Simulation summary

When tetragonal Pt2Pd (space group No. 139) is calculated with r2SCAN, the lattice constant a is 2.781 angstrom and the unit-cell edge length c is 11.74 angstrom. When neutral interstitial Sn in cubic CaLaInSn (space group No. 216) (32-atom host supercell, chemical potentials taken from the elemental phases) is calculated with r2SCAN (remark: doubtful), the E_f is 1.01 eV.